RPBE//r2SCAN+rVV10 predicts that the removal of one surface atom as GeF(g) on initially bare Si0.5Ge0.5(100), with buckled dimers (p(2×2)), after adsorbing 13.1 F per nm² (1.23 nm² cell) (remark: not checked against measurements; a rebuilt layer, which a real surface needn't reach; an upper bound; one random arrangement of the alloy) has a lowest-energy removal cost among the sites examined, any ligands taken off the surface of 3.00 eV. HSE06//r2SCAN+rVV10 predicts that the removal of one surface atom as H2O(g) on initially bare amorphous HfO2 surface at an adsorbed HBr coverage of 10.0 nm⁻² (surface area of 1.20 nm² per cell) (remark: not checked against measurements; a rebuilt layer, which a real surface needn't reach; an upper bound; one patch of a glass that a learned potential made) has a lowest-energy removal cost among the sites examined, any ligands taken off the surface of 1.07 eV. RPBE//r2SCAN+rVV10 gives the removal of one surface atom as IrI(g) on I/Ir(111) with 7.9 I atoms nm⁻² adsorbed on the originally clean surface (surface area of 0.76 nm² per cell) (remark: not checked against measurements; an upper bound) a lowest-energy removal cost among the sites examined, any ligands taken off the surface of 4.57 eV. rev-vdW-DF2//r2SCAN+rVV10 predicts that the removal of one surface atom as SiF2(g) on Si(110):H, one H on each top Si atom, after substituting F for 7.2 H per nm² (surface area of 1.25 nm² per cell) (remark: not checked against measurements; an upper bound) has a lowest-energy removal cost among the sites examined, any ligands taken off the surface of 3.08 eV.